DFT results

r²SCAN gives hexagonal ScNb3O6 in No. 182 an electronic permittivity by r2SCAN of 9.30.
HSE gives La2Cu2Se3S in P21 a calculated band gap of 1.7 eV.